Calculated properties

r2SCAN run on Li2Sn2Te3 (R-3m, rhombohedral) finished: density = 5.23 g/cm³, energy above competing phases = 40 meV/atom, cohesive energy = 2.98 eV/atom
r2SCAN run on YbCu2P2 (I4/mmm) finished: density = 7.93 g/cm³, energy above competing phases = 34 meV/atom, cohesive energy = 4.01 eV/atom, states at Fermi level = 0.55 per eV per atom
r2SCAN run on PdHg2 (Fm-3m, cubic) finished: density = 12.69 g/cm³, cohesive energy = 1.75 eV/atom, states at Fermi level = 0.307 per eV per atom
r2SCAN run on BaMg2Ge2 (I4/mmm) finished: density = 4.45 g/cm³, energy above competing phases = -13 meV/atom, cohesive energy = 3.20 eV/atom, states at Fermi level = 0.17 per eV per atom
r²SCAN+rVV10 run on B2O3 (P41212) finished: density = 2.21 g/cm³, energy above competing phases = 40 meV/atom, cohesive energy = 6.77 eV/atom; vs experimental value: B2O3 (amorphous): density 1.84 g/cm³ (293 K); B2O3 (hexagonal, P3121): cohesive energy 6.4718 eV per atom (0 K)
PBEsol run on BaPb2AuO6 (Cmmm, orthorhombic) finished: density = 8.83 g/cm³, states at Fermi level = 0.14 per eV per atom
PBE run on Na4TlSe (Cmcm, orthorhombic) finished: density = 3.68 g/cm³, energy above competing phases = 31 meV/atom, cohesive energy = 2.05 eV/atom, states at Fermi level = 0.17 per eV per atom
r²SCAN+D4 run on GaAsH2Cl2 (Pmmn, orthorhombic) finished: density = 2.84 g/cm³, energy above competing phases = 6 meV/atom
r2SCAN run on CaTl2 (P63/mmc) finished: density = 8.59 g/cm³, energy above competing phases = -3 meV/atom, cohesive energy = 2.45 eV/atom, states at Fermi level = 0.24 per eV per atom
r2SCAN run on HfTiRe2 (Fm-3m, cubic) finished: density = 15.38 g/cm³, cohesive energy = 6.88 eV/atom, states at Fermi level = 0.68 per eV per atom
r2SCAN run on Pt3Al5Si (C2/c, monoclinic) finished: density = 8.20 g/cm³, energy above competing phases = 10 meV/atom, cohesive energy = 5.32 eV/atom, states at Fermi level = 0.36 per eV per atom
r2SCAN run on SrHgTi2O6 (P42/nmc, tetragonal) finished: density = 6.86 g/cm³, energy above competing phases = 37 meV/atom, cohesive energy = 5.64 eV/atom
r²SCAN+D4 run on Bi2IBr (C2/m, monoclinic) finished: density = 6.68 g/cm³
r²SCAN+rVV10 run on KCu2VS4 (Ama2, orthorhombic) finished: density = 3.35 g/cm³, energy above competing phases = -6 meV/atom, cohesive energy = 4.26 eV/atom
r2SCAN run on Li2TiP2 (P-3m1, trigonal) finished: density = 2.66 g/cm³, cohesive energy = 3.82 eV/atom, states at Fermi level = 0.148 per eV per atom
r2SCAN run on Hf2CN (R-3m, rhombohedral) finished: density = 13.19 g/cm³, cohesive energy = 7.84 eV/atom, states at Fermi level = 0.22 per eV per atom
r²SCAN+rVV10 run on YBr4O(ClO2) (Pc, monoclinic) finished: density = 3.98 g/cm³, cohesive energy = 3.15 eV/atom
r2SCAN run on ReBeB4 (P-6m2, hexagonal) finished: density = 8.25 g/cm³, cohesive energy = 6.17 eV/atom, states at Fermi level = 0.189 per eV per atom
r2SCAN run on CsWAsO6 (P312, trigonal) finished: density = 5.39 g/cm³
r2SCAN run on TiRh6Ir3 (C2/m, monoclinic) finished: density = 14.77 g/cm³, energy above competing phases = 34 meV/atom, cohesive energy = 6.15 eV/atom, states at Fermi level = 0.92 per eV per atom
r2SCAN run on LaRuB4 (Cmmm, orthorhombic) finished: density = 7.03 g/cm³, energy above competing phases = 96 meV/atom, cohesive energy = 6.35 eV/atom, states at Fermi level = 0.13 per eV per atom
r²SCAN+rVV10 run on Zr5P3Te4 (P-3m1, trigonal) finished: density = 6.09 g/cm³, energy above competing phases = 6 meV/atom, cohesive energy = 5.54 eV/atom, states at Fermi level = 0.27 per eV per atom
optB86b-vdW run on double perovskite Cs2TlAgBr6 finished: density = 5.13 g/cm³, energy above competing phases = -1 meV/atom, states at Fermi level = 0.23 per eV per atom
rev-vdW-DF2 run on GeBr5Cl (C2, monoclinic) finished: density = 3.46 g/cm³, energy above competing phases = 107 meV/atom